Sc5Ni2Bi (space group I4/mcm) was studied in PBEsol+DMFT, where its largest lasting moment of a d shell in the paramagnet equals 0.031 μB and its largest instantaneous moment of a d shell equals 1.025 μB. Within HSE06, Au_Zn (4-fold site) in Sr₂Pt₄Zn₃Ga (space group C222) (1/9 substitution) is found to have a density of states within about 0.4 eV of the Fermi level of 0.265 states/eV per atom. Ba₂Bi (space group I4/mmm) was studied in r2SCAN, where its volume equals 45.3 Å³ per atom. Within PBEsol, the (1 0 0) face of Ruddlesden-Popper barium orthostannate (d_slab = 6.2 Å) is found to have an electron affinity of 2.30 eV. Within HSE06, CrNbCN (space group R3m) (remark: doubtful: it includes the strain energy of another functional's geometry) is found to have a formation energy of -0.56 eV per atom. Within LDA, the (101̄0) face of FeCo₃Ni₈ (space group P3̄1m) (d_slab = 7.4 Å) is found to have a magnetic moment of 1.08 μB per atom. Within LAK, the (100) surface of Hg2SeTe (space group Pmn21) (6.7 Å film) is found to have an ionization energy of 5.23 eV. Within PET-MAD-S 1.6 (machine-learned potential), neutral V_Au (site 1 of 2) in Nb₁₃Au₃ (space group Pmmm) (supercell of 32 atoms, under niobium-rich conditions) is found to have a formation energy of 2.65 eV. Bi_S (site 1 of 2) in scandium(III) sulfide (space group Fddd) (1/24 substitution) was studied in r2SCAN, where its net spin moment of the cell equals 1 μB and its largest spin moment on one atom equals 0.352 μB. Within r2SCAN, Ge_Sb in PdNiSb (space group F4̄3m) (1/8 substitution) is found to have a density of states within about 0.4 eV of the Fermi level of 0.637 states/eV per atom. The (1 1 0) face of Hf₃RuPd₂ (space group P4/mmm) (d_slab = 6.8 Å) was studied in r2SCAN+SOC, where its work function equals 4.04 eV. Within PET-OMat-S (machine-learned potential), BaIn₂Te₄ (space group P4/nbm) is found to have a lowest optical phonon at the zone centre (negative if imaginary) of 30.13 cm⁻¹.